Calculated properties

Task: estimate the r2SCAN with spin–orbit coupling result for Li2IrIn (F-43m) (remark: The undoped crystal's own electrons and holes change the coefficient by 10 μV/K or more up to 10²¹ per cm³ at 300 K, up to 10²¹ at 600 K and up to 10²¹ at 900 K, and the second set's often at heavier doping and lower temperature too. Those values, of which some even have their sign reversed, hang on the overlap, and on giving electrons and holes the same relaxation time. HSE06 gives these bands no gap).
Answer: 300 K intrinsic carrier concentration 7.4e+21 per cm³, 600 K intrinsic carrier concentration 7.4e+21 per cm³ and 900 K intrinsic carrier concentration 7.5e+21 per cm³

Q: What does HSE06 with spin–orbit coupling give for In2Te2Se (Cc)?
A: The 900 K intrinsic carrier concentration is 2.3e+15 per cm³.